Simulation summary

rev-vdW-DF2 gives an ordered monolayer of the phosphonic acid C12H27O3P (R-PO(OH)2 → RPO3* + H2, R = dodecyl) on bare (100)-oriented copper surface (3.94 molecules per nm², 1 per cell) (remark: this kind of calculation missed its lab check; such tilts were far too large) a chain tilt angle from the surface normal of 43 °.
a collision-limit estimate on PBE0-D3(BJ) gives the gas-phase reaction Cu(iPr-amd) → Cu + iPr-amd (iPr-amd: N,N'-diisopropylacetamidinato) (remark: not checked against measurements) a log10 of the upper-bound first-order rate constant (s⁻¹) in the high-pressure limit at 200 °C of -10.5, a log10 of the upper-bound first-order rate constant (s⁻¹) in the high-pressure limit at 300 °C of -5.7 and a log10 of the upper-bound first-order rate constant (s⁻¹) in the high-pressure limit at 400 °C of -2.4.
r2SCAN-D4//PBE0-D3(BJ) gives the gas-phase reaction SiH3(dmp) → SiH3 + dmp (dmp: 3-dimethylaminopropyl) (remark: not checked against measurements) a bond dissociation enthalpy at 298 K of 328.2 kJ/mol.
rev-vdW-DF2 on r2SCAN+rVV10 geometries gives the reaction Si-C + H2 → Si-H + H-C of one molecule with one Si-C bond in a-SiBCN containing 8 at.% H (Si₂₈B₂₄N₅₄C₈H₁₀ cell) (at one 1.96 Å bond picked as typical, with the attacked Si bonded to 3 N and 1 C, and the leaving C to 1 B and 3 Si at angles of 80°, 108° and 134° to the bond) (remark: barely checked against measurements; the glass is a bond-switching model; other bonds change too; this glass's gap and easiest reactions may be those of defects; probably about 0.2 eV too low, to judge by coupled cluster on molecules) an E(TS) − E(free molecule) − E(empty glass) of 2.71 eV and an E_TS − E(lowest state of the molecule beside the bond) of 0.18 eV.
r2SCAN meta-GGA gives a titanium vacancy defect (VTi) in anatase titanium(IV) oxide (space group #141) (charge -4, atom: O with 2 Ti at 1.79 to 1.80 Å, 2.3 Å from the defect) a net Bader charge on O in the ground state of -1.05 e and a shift in the QTAIM atomic charge of O from its value in the defect-free crystal of 0.11 e.
DFT (PBEsol) predicts that Vac_Al-mediated Ag_Al diffusion in aluminium (path: the lowest for long-range travel) has a migration barrier of 0.59 eV.
rev-vdW-DF2 on r2SCAN+rVV10 geometries gives one He atom in densified amorphous SiO2 (at one cell's bottleneck, in a ring of 6 Si and 6 O atoms, centred 1.85 Å from the nearest atom of the undisturbed glass, closest contact He to O 2.13 Å) (remark: not checked against measurements; the glass is a bond-switching model) a permeation barrier (highest point on the lowest-barrier path through the glass, relative to the free gas) of 0.77 eV and a migration barrier from the lowest-energy site to the highest saddle point on the most favorable path through the glass of 0.75 eV.
r2SCAN meta-GGA predicts that an O atom (bonded to 2 In and 2 Zn; 3.61 Å from the defect) at interstitial H (charge +1; as a hydroxyl; nearest metals Zn at 2.2 Å, Zn at 2.3 Å, In at 2.4 Å, Zn at 2.8 Å and In at 2.9 Å) in amorphous indium-zinc oxide (1:1 In:Zn) (remark: not checked against measurements; a learned potential made the glass; without the cell's charged background, about 0.2 eV higher per unit of positive charge; with the core hole its sign may differ) has a ΔE_B(O 1s, initial state) with respect to the pristine-film O average of 0.32 eV and an O 1s binding energy shift in the initial-state approximation, relative to the same atom without the defect of 0.25 eV.
r2SCAN + T-matrix and Boltzmann transport gives substitutional tantalum on the carbon site (TaC) in 4H-carborundum (4H polytype, quasi-cubic (k) C site, charge +1, Ta relaxed off the site, no free-carrier scattering, averaged over directions) (remark: this method missed its lab check on dopants that give free carriers; the defect's scattering is probably a little low) a defect concentration at which κ_latt(300 K) is 10% below its defect-free value of 7.9e+17 cm^-3 and a defect concentration at which κ_latt(300 K) is 50% below its defect-free value of 1.8e+19 cm^-3.
r2SCAN meta-GGA predicts that an undercoordinated Ge site (one dangling bond, three bonds to Ge) occupied by N instead of Ge near the interface between a film of Al₂O₃ and its Ge(001) substrate (0.3 Å into the Ge from interface 1, the upper (001) face of Ge against Al2O3) (remark: one site in one model; shallow levels aren't counted) has a q for all E_F within the Ge band gap of 0.00 e.
HSE06 hybrid DFT gives the carbon–carbon complex (CO–CO) in baddeleyite-type hafnium(IV) oxide (in its lowest form at each charge) (remark: the supercell may bias an open shell's anisotropy; not checked against measurements) a shift of the defect formation energy on -1.5% hydrostatic volume change, q = +1, Fermi level pinned at the valence band maximum of 32 meV, a ΔE_form (-2% biaxial strain, (001) plane, q = +1, E_F at VBM) of 87 meV, a ΔE_form (+2% biaxial strain, (001) plane, q = +1, E_F at VBM) of -156 meV, a strain-induced shift in formation energy for charge state q = +1 with E_F at the valence band maximum, uniaxial stress along [100], ε = -1% of 40 meV and a strain-induced shift in formation energy for charge state q = +1 with E_F at the valence band maximum, uniaxial stress along [100], ε = +1% of -48 meV.
r2SCAN+rVV10 predicts that lutetium-doped wurtzite Ga₀.₇₅Sc₀.₂₅N (16.7% of cation sites) (stress-free, one quasi-random Ga28Sc12Lu8N48 cell, single domain) (remark: not checked against measurements) has a piezoelectric coefficient e33 of 2.30 C/m², a piezoelectric coefficient e31 of -0.60 C/m², a piezoelectric coefficient e15 of -0.24 C/m² and an effective thin-film piezoelectric coefficient e31,f of -2.15 C/m².
r2SCAN meta-GGA gives an isolated 0.56 nm thick (101̄0) slab of dipalladium silicide (space group #189) (7 atomic layers, both faces Pd-terminated and cut 0.34 Å above the next Si layer) (remark: not checked against measurements) an excess energy with respect to bulk at 0 K of 0.495 eV/atom and an excess energy per unit nominal surface area at 0 K of 1.57 J m⁻².
ωB97X-D3(BJ) predicts that gaseous SnF(NH2)2 (name: diamidofluorotin) has a Hirshfeld partial charge on tin of 0.55 e, a Hirshfeld partial charge on fluorine of -0.32 e, an algebraically smallest sum of Hirshfeld atomic charges over one amido ligand of -0.12 e, a highest net Hirshfeld charge of any amide (NH2) ligand of -0.10 e, a net Hirshfeld spin population at the Sn site of 0.54 and a net Hirshfeld spin population at the F site of 0.05.
HSE06 ΔSCF on r2SCAN+rVV10 geometries gives a C atom (in CH3; bonded to 3 H, and to Al of the surface) of reacted AlHMe2 (split into CH3Al (on O), H (on Al) and CH3 (on Al)) on pristine α-Al₂O₃(0001) (coverage 0.73 per nm²) (remark: its lab check passed, but had no case like this; other products may be lower) a C 1s binding energy (referenced to the vacuum level of the adsorbate-free surface, calibrated to one measured line) of 287.66 eV.
rev-vdW-DF2 predicts that C₂H₅* decomposition to CH₃* and CH₂* over the N-terminated (101̄1) facet of epsilon-TaN has a breaking C–C bond length in the transition state of 2.20 angstrom, a magnitude of the TS imaginary frequency with the slab atoms held fixed of 486 cm⁻¹, a q_ads(TS), net Bader charge of -0.75 e and a ZPE correction to the forward barrier of -0.14 eV.